{"compound": "orthorhombic VFeB3", "space_group": "Cmcm, No. 63", "method": "r2SCAN meta-GGA", "optical dielectric constant (real part, 633 nm)": 3.9, "dielectric loss factor ε″ at 633 nm wavelength": 24}
{"compound": "monoclinic Ba3La2UAs6", "space_group": "C2/m, No. 12", "method": "r²SCAN+rVV10", "computed direct band gap [eV]": 0.64, "computed electronic band gap Eg with SOC included [eV]": 0.55}
{"compound": "C18H15N3O", "space_group": "P-1", "method": "r²SCAN+rVV10", "average partial charge on carbon by Bader partitioning [e]": 0.24, "average partial charge on hydrogen by Bader partitioning [e]": 0.07, "average partial charge on oxygen by Bader partitioning [e]": -1.25, "average partial charge on nitrogen by Bader partitioning [e]": -1.35}
{"compound": "tetragonal Y2Ir4CuSi3", "space_group": "P-4m2, No. 115", "method": "r2SCAN meta-GGA", "ρλ figure of merit along the worst transport axis [×10⁻¹⁶ Ω m²]": 35.8}
{"compound": "monoclinic ZrV2Te6", "space_group": "C2/m, No. 12", "method": "r²SCAN+rVV10", "heat of formation [eV/atom]": -0.63}
{"compound": "rhombohedral RbKLiAlF6", "space_group": "R-3m, No. 166", "method": "r2SCAN meta-GGA", "hole effective mass in the ab plane [m₀]": 7.3}
{"compound": "rhombohedral Pt3RhTe8", "space_group": "R-3m, No. 166", "method": "r²SCAN+rVV10", "interband ε2 at 3 eV": 12, "interband ε2 at 5 eV": 9.3}
{"compound": "La2Pd4InGa", "space_group": "P-3m1", "method": "r2SCAN meta-GGA", "Ga 4p PDOS per atom integrated over occupied states": 2.1, "mean energy of the filled gallium 4p states measured from the Fermi level [eV]": -2.65}
{"compound": "monoclinic KBaYSi2O7", "space_group": "P21/c, No. 14", "method": "r2SCAN meta-GGA", "EFG tensor eigenvalue Vzz for K [×10²¹ V/m²]": -1.97, "EFG asymmetry parameter η at the K site": 0.78, "K quadrupolar coupling magnitude [MHz]": 2.87, "highest ν_NQR(K) [MHz]": 1.57, "EFG tensor eigenvalue Vzz for Ba [×10²¹ V/m²]": -7.34, "EFG asymmetry parameter η at the Ba site": 0.35}
{"compound": "tetragonal Li2InCrO4", "space_group": "I-4m2, No. 119", "method": "r²SCAN+U", "heat of formation [eV/atom]": -2.15}
{"compound": "tetragonal CdS", "space_group": "P42/mnm, No. 136", "method": "r²SCAN+rVV10", "Cd 4d PDOS per atom integrated over occupied states": 10, "centre of gravity of the occupied Cd 4d states with respect to the top of the valence band [eV]": -7.49, "S 3p PDOS per atom integrated over occupied states": 5.2, "centre of gravity of the occupied S 3p states with respect to the top of the valence band [eV]": -1.90}
{"compound": "trigonal Nb3Co4Ga2", "space_group": "P-3m1, No. 164", "method": "r2SCAN meta-GGA", "heat of formation [eV/atom]": -0.22}